Calculated properties

rev-vdW-DF2 run on ZrNI (zirconium nitride iodide) [R-3m] finished: volumetric mass density = 6.11 g/cm3, E_hull (compound itself excluded from the hull) = -115 meV per atom [measured: ZrNI (FeOCl type, Pmmn): density = 5.31 g/cm³ (X-ray density, X-ray powder diffraction)]
r2SCAN run on Au4Sn5 [P63/mmc] finished: volumetric mass density = 10.70 g/cm3, E_hull (compound itself excluded from the hull) = 21 meV per atom, atomization energy per atom = 3.43 eV atom⁻¹, DOS at the Fermi level = 0.38 per eV per atom
PBE run on Rb3Au3P2 [R-3m] finished: volumetric mass density = 6.10 g/cm3, E_hull (compound itself excluded from the hull) = -119 meV per atom, atomization energy per atom = 2.81 eV atom⁻¹
r2SCAN run on Na2AuH3 [Immm] finished: volumetric mass density = 4.97 g/cm3, E_hull (compound itself excluded from the hull) = 100 meV per atom, atomization energy per atom = 2.25 eV atom⁻¹, DOS at the Fermi level = 0.15 per eV per atom
r2SCAN run on Na2MnBr2Cl2 [Cmmm] finished: volumetric mass density = 3.05 g/cm3, E_hull (compound itself excluded from the hull) = -2 meV per atom, atomization energy per atom = 3.25 eV atom⁻¹
r2SCAN run on LiGaSi2O6 [C2/c] finished: volumetric mass density = 3.74 g/cm3, E_hull (compound itself excluded from the hull) = 13 meV per atom, atomization energy per atom = 5.79 eV atom⁻¹
r²SCAN+rVV10 run on Cd2Mn5Fe2S10 [P1] finished: volumetric mass density = 3.75 g/cm3, atomization energy per atom = 4.04 eV atom⁻¹
r²SCAN+U run on Rb3Fe5O9 [P-3m1] finished: volumetric mass density = 5.06 g/cm3, E_hull (compound itself excluded from the hull) = 83 meV per atom
r2SCAN run on Cs3SnF5 [I4cm] finished: volumetric mass density = 4.51 g/cm3, E_hull (compound itself excluded from the hull) = 30 meV per atom, atomization energy per atom = 3.83 eV atom⁻¹
r2SCAN run on KPrP4O12 [P21] finished: volumetric mass density = 3.28 g/cm3, E_hull (compound itself excluded from the hull) = -16 meV per atom
r²SCAN+rVV10 run on CaNi(CN)2 [P3m1] finished: volumetric mass density = 3.21 g/cm3, atomization energy per atom = 5.60 eV atom⁻¹, DOS at the Fermi level = 0.065 per eV per atom
optB86b-vdW run on BiMgO2Br [P4mm] finished: volumetric mass density = 5.96 g/cm3, E_hull (compound itself excluded from the hull) = 76 meV per atom
r2SCAN run on ScFe2Ge2 [I4/mmm] finished: volumetric mass density = 6.46 g/cm3, E_hull (compound itself excluded from the hull) = 20 meV per atom, atomization energy per atom = 4.61 eV atom⁻¹, DOS at the Fermi level = 0.37 per eV per atom
r²SCAN+U+rVV10 run on Li2MnBr4 [I41/amd] finished: volumetric mass density = 3.96 g/cm3, E_hull (compound itself excluded from the hull) = 14 meV per atom
r2SCAN run on Sc6NiSi3 [Amm2] finished: volumetric mass density = 3.59 g/cm3, E_hull (compound itself excluded from the hull) = 66 meV per atom, atomization energy per atom = 4.96 eV atom⁻¹, DOS at the Fermi level = 0.50 per eV per atom
r2SCAN run on K2LiBO3 [C2] finished: volumetric mass density = 2.53 g/cm3, E_hull (compound itself excluded from the hull) = -14 meV per atom, atomization energy per atom = 4.80 eV atom⁻¹ [measured: density = 2.42 g/cm³ (single crystal, directly measured density)]